Simulation summary

Task: estimate the DFT (r2SCAN) result for an O atom (bonded to 1 Ga and 2 Zn; 3.75 Å from the defect) at interstitial H (charge +1; as a hydroxyl; nearest metals Ga at 2.5 Å, Ga at 2.6 Å, In at 2.6 Å, In at 2.7 Å and In at 2.7 Å) in a-InGaZnO4 (cooling rate 3 K/ps) (remark: such values missed their lab check; a learned potential made the glass).
Answer: nuclear quadrupole coupling constant C_Q of ¹⁷O 5.55 MHz and EFG asymmetry parameter η 0.45